| formula | symmetry | case | functional | remark | result |
|---|---|---|---|---|---|
| a-SiO2 surface, OH coverage 4.1 nm⁻² | - | etch step (*O)2Si(OH)2 + HF(g) + HF(g) → (*O)SiF(OH)2 + *OH + HF(g) (HF breaking the Si-O back bond, with a second HF as the proton's relay), four-coordinate silicon site, initial bond distances to oxygen 1.60, 1.63, 1.64 and 1.64 Å, 1.45 nm² cell | transition-state theory on RPBE//r2SCAN+rVV10 | r2SCAN+rVV10 missed its lab check on barriers; a higher saddle may lie on the way; one patch of a glass that a learned potential made; one site of one small amorphous model; the surface is metastable, as it has a lower form | base-10 logarithm of the forward rate constant in s⁻¹ at 25 °C, with the adsorbed state as the initial state -11.8; base-10 logarithm of the forward rate constant in s⁻¹ at 250 °C, with the adsorbed state as the initial state -1.9; base-10 logarithm of the forward rate constant in s⁻¹ at 600 °C, with the adsorbed state as the initial state 3.3 |
| monoclinic HfO2 | P21/c | S on O's site next to Si on Hf's site, charge -1, spin 1/2, on the O site with 4 Hf at a mean 2.20 Å, about C1 symmetry, nucleus: O with 4 Hf at 2.13 to 2.34 Å, 5.01 Å from the atom with the most spin | HSE06 hybrid DFT | this charge is never the stable one | ¹⁷O A-tensor eigenvalue of smallest magnitude -6.25 MHz; ¹⁷O A-tensor eigenvalue of intermediate magnitude -6.29 MHz; ¹⁷O principal hyperfine coupling constant (largest in magnitude) -11.1 MHz; core correction A1c to the ¹⁷O Fermi-contact hyperfine coupling 0.99 MHz |
| 4H-SiC | - | Si-C pair (Si_C–C_i), 4H polytype, charge +1, spin 1/2, on the quasi-cubic site of C, about Cs symmetry, nucleus: C with 4 Si at 1.82 to 1.87 Å, 2.7 Å from the atom with the most spin, mean of 2 alike | HSE06 hybrid DFT | this charge is never the stable one | isotropic ¹³C hyperfine coupling constant 13.3 MHz; b(¹³C) (where A∥ = a + 2b) 1.94 MHz; Voronoi spin population of the atom 0.017 electrons; PAW-sphere s spin population of the atom 0.002 electrons; p contribution to the site's PAW-sphere spin magnetisation 0.007 electrons |
| HCl* → Cl* + H* on Cl-precovered Rh(211) (5.6 Cl atoms/nm²) | - | in-plane cell area 1.07 nm² | rev-vdW-DF2 | this method missed its lab check on clean surfaces' barriers; any barrier to entering the layer is left out | transition-state energy relative to the gas-phase reactant -0.43 eV |
| gas-phase dissociative ionization e⁻ + Y(OH)(OiPr)2 → Y(OiPr)2 + OH⁺ + 2 e⁻ | - | - | PBE0-D3(BJ)//ωB97X-D3(BJ) | not checked against measurements | 0 K thermochemical limit for the reaction 17.99 eV |
| a Ge dangling bond (backed by two Si and one Ge) with added F near the interface of SiO2 on relaxed Si0.5Ge0.5(001) | - | 0.9 Å into the Si0.5Ge0.5 from interface 1 | r2SCAN meta-GGA | one site in one model; the site was built around H, so may be tight; a lower structure may be missing; the passivant doesn't stay bonded at the defect; the defect moves or rebonds away from this site; not checked against measurements | Eb(F) at constant q = -1 (vs. free F atom, Eb > 0 means bound) 3.90 eV |
| the reaction cyclo[C(CHCH2)CHCHCHCH]* → cyclo[C(CCH2)CHCHCHCH]* + H* on Ni-terminated δ-Ni2Si(100) (axes b < a < c) precovered with 15.3 Si per nm² | - | 1.05 nm² cell | harmonic transition-state theory on r2SCAN+rVV10//rev-vdW-DF2 | the same calculation in rev-vdW-DF2 missed its lab check on clean surfaces' barriers; the surface itself rearranges; the barrier may be too high, as the path starts above the reactants' lowest state | log10 of the site-normalized backward rate constant in s⁻¹ at unit coverages, 300 °C 1.0 |
| reaction of adsorbed SiH4 with adsorbed chlorine to form adsorbed SiH3 and adsorbed HCl on Ni/Si-terminated NiSi(111) carrying 6.9 preadsorbed Cl atoms per nm² | - | in-plane cell area 1.16 nm² | harmonic transition-state theory on rev-vdW-DF2 | this method missed its lab check on clean surfaces' barriers; the layer rearranges into a higher form than its reference, and a lower one may exist; the surface itself rearranges; DFT didn't follow the whole path | log10 of the forward rate constant in s⁻¹ at 200 °C, per site at unit coverages -2.5; log10 of the forward rate constant in s⁻¹ at 300 °C, per site at unit coverages 0.1; log10 of the forward rate constant in s⁻¹ at 400 °C, per site at unit coverages 1.9 |
| wet-etch step in which aqueous HF2⁻ and NH4⁺ together break the Mo-O bond of the MoO3 model MoO2(OH)-OMoO2OH | - | with 3 extra waters treated explicitly, 1 mol L⁻¹ preassembled etchant, metal first coordinates the incoming group | ωB97M-V/SMD//B3LYP-D4 | this method missed its lab check; includes the metal's uptake of water; the metal may hold too few waters; forms with a further bridge, which can be much lower, were left out | ΔE_elec (separated reactants → INT, bond intact, new metal-bound group other than H2O) -110.8 kJ/mol; ΔE_elec of the product complex vs. separated reactants -79.1 kJ/mol |
| clean TiN(100) surface after addition of 8.4 O/nm² | - | recoil ejection of Ti from the surface, outward normal recoil of Ti (1 Ti-N, 4 Ti-O surface bonds, depth 0.25 Å below the top atom), cell area 0.71 nm², 0 K | r2SCAN meta-GGA | not checked against measurements; the free atom's calculated spin isn't the real one's | rigid dissociation energy for loss of neutral Ti (no atoms relaxed) 18.31 eV |
| MgZn7Se8 | F-43m | Co atom occupying a Zn lattice site, chemically ordered alloy, 4b position with a first shell of 4 Se at a mean radius of 2.47 Å, growth most favourable to this defect, μ − μ_element = -0.13 eV for Co and -1.18 eV for Zn | r2SCAN with HSE06 band edges | the defect may not keep this charge in a larger cell; not checked against measurements | formation energy E_f of the defect with charge +1 for a Fermi level at the top of the valence band 0.21 eV |
| oxidative addition Co(CH2CHCH2)(CO)2(g) + H2O(g) → CoH(CH2CHCH2)(OH)(CO)2(g) | - | - | transition-state theory with Eckart tunneling on PBE0-D3(BJ)//ωB97X-D3(BJ) | the same calculation in ωB97M-V missed its lab check on rates; may be far slower at low pressure | log10 k at 100 °C (high-pressure limit, k in cm³ molecule⁻¹ s⁻¹) -35.5 |
| H_i in amorphous SnO2 | - | number of atoms: 156, sample index: 5 | HISS + transition-state theory with r2SCAN prefactors | a learned potential made the glass; the activation energy is too high, to judge by measurements on In-Ga-Zn oxides | log₁₀(D / cm² s⁻¹) in charge state +1 at 100 °C -17.5; log₁₀(D / cm² s⁻¹) in charge state +1 at 200 °C -14.1; log₁₀(D / cm² s⁻¹) in charge state +1 at 300 °C -11.8; log₁₀(D / cm² s⁻¹) in charge state +1 at 400 °C -10.3 |
| reaction Ti(N(CH3)2)2Cl2* → Ti(N(CH3)2)2Cl* + Cl* on Al-terminated γ-TiAl(110) precovered with 7.3 Cl per nm² | - | in-plane cell area 1.37 nm² | harmonic transition-state theory on rev-vdW-DF2 | this method missed its lab check on clean surfaces' barriers; the surface itself rearranges; the layer rearranges into a lower form than its reference; the layer has a lower arrangement that the search missed; the saddle has no imaginary mode on a rigid slab; counts from the reactant's rearranged layer; the top may be too high, as its layer is in a higher form than the reactant's; the search may have missed a lower arrangement of the layer; may include a further rebuilding of the surface; the layer is metastable; may be too fast, as any rise to the separated fragments isn't counted | log10 of the rate constant of the forward reaction in s⁻¹ at 200 °C 1.2; log10 of the rate constant of the forward reaction in s⁻¹ at 300 °C 2.3; log10 of the rate constant of the forward reaction in s⁻¹ at 400 °C 3.1 |
| amorphous indium gallium zinc oxide with an atomic ratio of In:Ga:Zn = 3:2:1 | - | In atom (bonded to 6 O; 3.49 Å from the defect) at an O vacancy holding one H (charge +1; as H on metal; the missing O was bonded to 1 In, 2 Ga and 1 Zn; nearest metals Ga at 1.9 Å, In at 2.4 Å, Zn at 2.5 Å, Ga at 2.6 Å and Ga at 3.5 Å) | LAK on r2SCAN geometries | such values missed their lab check, which had only other elements; a learned potential made the glass; the sign means little, as η is near 1 | ¹¹⁵In NQCC (C_Q) -177 MHz |
| Cl_1 on monolayer MoSe2 | - | - | DFT (PBEsol) | not checked against measurements | adsorption energy referenced to the isolated gas-phase atom (negative if bound) -1.200 eV |
| amorphous indium gallium zinc oxide with an atomic ratio of In:Ga:Zn = 3:1:2 | - | 11 O atoms (those within 4 Å of the defect) at an O vacancy (charge 0; the missing O was bonded to 3 In and 1 Ga; nearest metals In at 1.5 Å, Ga at 1.8 Å, In at 2.3 Å, In at 2.4 Å and Zn at 3.0 Å) | r2SCAN meta-GGA | not checked against measurements; a learned potential made the glass; it may ionize in a larger cell | mean O 1s ΔBE (initial state, same atoms, defective minus defect-free) 0.11 eV |
| O vacancy with added NH near the a-SiO2/a-InGaZnO4 interface | - | 0.7 Å deep in a-InGaZnO4, measured from interface 2 | r2SCAN meta-GGA | one site in one model; not checked against measurements | binding energy (positive if bound) relative to a free NH radical, charge 0 before and after 5.82 eV |
| nitrided SiO2/Si(001) | - | O atom (bonded to 2 Si at 1.55 to 1.70 Å with an angle of 166°; 1.6 Å from the defect's centre; 5.4 Å into the amorphous SiO2 from the other interface) at a Si dangling bond (backed by three O) (charge +1; 5.6 Å into the amorphous SiO2 from the interface) in a stack | HSE06 hybrid DFT | one small model of the interface | ground-state IAO charge of O -0.86 e |
| H_i defect in amorphous In-Ga-Zn oxide, cation ratio In:Ga:Zn = 1:2:1 | - | number of atoms: 171, sample index: 1 | HSE06 + transition-state theory with r2SCAN prefactors | a learned potential made the glass; the activation energy is too high, to judge by measurements | log₁₀(D / cm² s⁻¹) in charge state +1 at 100 °C -18.6; log₁₀(D / cm² s⁻¹) in charge state +1 at 200 °C -14.9 |
| beta-Ga2O3 | C2/m | Sb on Ga's site, charge +1, spin 1/2, on the Ga site with 6 O at a mean 2.00 Å, about Cs symmetry, nucleus: O with 3 Ga at 1.89 to 2.15 Å and 1 Sb at 2.09 Å, 2.09 Å from the atom with the most spin | HSE06 hybrid DFT | this charge is never the stable one | ¹⁷O A-tensor eigenvalue of smallest magnitude -70.2 MHz; ¹⁷O A-tensor eigenvalue of intermediate magnitude -70.2 MHz; ¹⁷O principal hyperfine coupling constant (largest in magnitude) -110 MHz; core correction A1c to the ¹⁷O Fermi-contact hyperfine coupling 9.79 MHz |
| HfZrO4 | Pc | Mg-Y pair (Mg_Hf–Y_Hf), polar orthorhombic phase, Hf and Zr in alternate (001) planes, charge 0, spin 1/2, about C1 symmetry, nucleus: Zr with 7 O at 2.05 to 2.27 Å, 2.09 Å from the atom with the most spin | DD-PBE0 on HSE06 geometries | a lower, rearranged state exists; the isotropic part is numerically unsure by about 3 MHz; the isotropic part lacks core polarization | isotropic component of the ⁹¹Zr hyperfine tensor 12.7 MHz |
| m-Hf0.5Zr0.5O2 (-111) slab in vacuum (P21/c, 6 cation layers) | - | Hf and Zr in alternate planes, bare, doped with 2 Sm for Hf and 1 O vacancy per 44 Å² cell, dopants in the middle layers | r2SCAN+rVV10 | not checked against measurements | average effective coordination number (ECN) of samarium atoms 6.6; mean Sm–ligand bond length 2.325 Å; ⟨q_Bader⟩ of Sm 2.13 e; min. Sm–Sm pair distance 3.64 Å; d_min(Sm–V_O) 1.82 Å; mean change of the bond vectors well away from the dopants 0.06 Å |
| reaction Al(CH3CH(CH2)CH3)I2* → Al(CH3CH(CH2)CH3)I* + I* on Al/Cu-terminated η2-CuAl(001) (axes b < c < a) | - | - | harmonic transition-state theory on r2SCAN+rVV10//rev-vdW-DF2 | the same calculation in rev-vdW-DF2 missed its lab check on barriers; no saddle was found on the path | log10 of the rate constant of the forward reaction in s⁻¹ at 200 °C 8.5; log10 of the rate constant of the forward reaction in s⁻¹ at 300 °C 9.5; log10 of the rate constant of the forward reaction in s⁻¹ at 400 °C 10.2; log10 of the site-normalized backward rate constant in s⁻¹ at unit coverages, 300 °C 12.1; reactive sticking coefficient at 300 °C (log10) 0.0 |
| amorphous Al2O3 bearing 7.2 OH groups per square nanometer | - | C atom (in C12H33N4Zr; bonded to 2 H, N and C; one of 4 alike) of reacted Zr(NEtMe)4 (turned into C12H33N4Zr (with H from the slab, on O)), θ = 0.45 nm⁻² | HSE06 ΔSCF on r2SCAN+rVV10 geometries | its lab check passed, but had no case like this; one small patch, and a learned potential made the glass; the surface is metastable, as it has a lower form; other products may be lower | binding energy Eb of the carbon 1s level with respect to the vacuum level of the surface without adsorbates (calibrated to one measured line) 290.85 eV |
| Ni3Si | Pm-3m | L12, pulled along [100], free to relax laterally and in shear | r2SCAN meta-GGA | run without spin, though a magnetic state lies lower at the highest stress; past the first instability in r2SCAN | ε_trans along [010] at ε_axial = +35% -5.6 % |
| the reaction Sc(Me-amd)Cp2* → Sc(CH3NC(CH3)NCH2)Cp2* + H* on Al/Sc-terminated Al3Sc(111) precovered with 6.9 CH3 per nm² | - | 2.03 nm² cell, Me-amd: N,N'-dimethylacetamidinate | optB88-vdW//rev-vdW-DF2 | the same calculation in rev-vdW-DF2 missed its lab check on clean surfaces' barriers; it binds differently on the clean surface | coverage-induced shift of the transition-state energy from its clean-surface value, both relative to the gas phase 0.94 eV |
| HfO2 (polar orthorhombic, No. 29) doped with La and Nb on 6.25% and 6.25% of the cation sites respectively | - | (001) film, +2% biaxial strain, Hf28La2Nb2O64 SQS cell, homogeneous polarization switching via the tetragonal phase | r2SCAN meta-GGA | not checked against measurements; the tetragonal structure is distorted | energy of the switched state referenced to the as-built state, dopants staying on the same sites -5.7 meV per formula unit; spontaneous polarisation along c, taken as half the switched charge 39.0 μC/cm2 |
| β-phase Si3N4(0001) with mixed surface termination, 6.0 NH2 plus 6.0 NH per nm² | - | etch step (*N)2(*NH)SiF + HF(g) + HF(g) → (*N)2SiF2···*NH2 + HF(g) (HF adding across the Si-N back bond (to *NH), with a second HF as the proton's relay), surface area of 1.50 nm² per cell | transition-state theory on RPBE//r2SCAN+rVV10 | r2SCAN+rVV10 missed its lab check on barriers; a higher saddle may lie on the way; the products lie above the transition state | base-10 logarithm of the forward rate constant in s⁻¹ at 25 °C, with the adsorbed state as the initial state -9.4; base-10 logarithm of the forward rate constant in s⁻¹ at 250 °C, with the adsorbed state as the initial state -0.2; base-10 logarithm of the forward rate constant in s⁻¹ at 600 °C, with the adsorbed state as the initial state 4.7 |
| non-crystalline Ga-Zn oxide of metal composition Ga:Zn = 1:5 | - | O atom (neighbours Zn at 1.91 Å (which has 4 O), Zn at 1.99 Å (4 O), Zn at 2.02 Å (5 O), Zn at 2.03 Å (4 O); 3.3 Å from the defect) at an O vacancy (charge 0; the missing O was bonded to 2 Ga and 1 Zn; nearest metals Ga at 1.3 Å, Ga at 1.5 Å, Zn at 2.6 Å, Zn at 3.1 Å and Zn at 3.1 Å) | LAK on r2SCAN geometries | such values missed their lab check; a learned potential made the glass | ¹⁷O quadrupole coupling constant (C_Q) -1.70 MHz; η (EFG) 0.76 |
| the reaction I2* → 2 I* on Mo/Si-terminated tetragonal MoSi2(110) | - | - | rev-vdW-DF2 | this method missed its lab check; no saddle, as the path falls straight to the products; a reactant or product has no intact minimum | apparent activation energy along the proposed path, relative to the reactant in the gas phase -1.57 eV |
| non-crystalline In-Ga oxide of metal composition In:Ga = 1:5 | - | 14 non-hydroxyl O atoms (those within 4 Å of the defect) at interstitial H (charge +1; as a hydroxyl; nearest metals Ga at 2.3 Å, Ga at 2.5 Å, In at 2.5 Å, Ga at 2.6 Å and Ga at 3.0 Å) | r2SCAN meta-GGA | not checked against measurements; a learned potential made the glass; without the cell's charged background, about 0.2 eV higher per unit of positive charge | mean O 1s ΔBE (initial state, same atoms, defective minus defect-free) 0.04 eV |